Simulation summary

Task: estimate the G0W0@r2SCAN + r2SCAN relaxation energies result for B substituting for O in ferroelectric orthorhombic HfO2 (lattice site of multiplicity 4 and Wyckoff letter a, bonded to 3 Hf and 1 O, bond lengths averaging 2.21 Å) (remark: a charge may not be stable; the host's gap may be too narrow; not converged with the cell's size; not checked against measurements).
Answer: transition level above valence band (+2/+1) 3.96 eV and transition level above valence band (+1/0) 4.34 eV